ruthenium(VIII) oxide in C2/c, no. 15 (at 2 GPa) was studied in DFT-LDA, where its directional harmonic mean hole mass ⟨1/mh*⟩⁻¹ equals 1.514 m_e.
Within DFT-LDA, YSc2Ga2N5 in Imm2 is found to have a directional harmonic mean hole mass ⟨1/mh*⟩⁻¹ of 0.509 m_e.
Within DFT (PBE), Bi2VAsO8 in I-4, no. 82 is found to have a directional harmonic mean hole mass ⟨1/mh*⟩⁻¹ of 1.189 m_e.
Hf2ZrTiO8 in Cmm2 (-3% uniaxial strain along [100]) was studied in DFT (PBE), where its directional harmonic mean hole mass ⟨1/mh*⟩⁻¹ equals 2.003 m_e and its σ_uniaxial (tensile > 0) equals -11.49 GPa.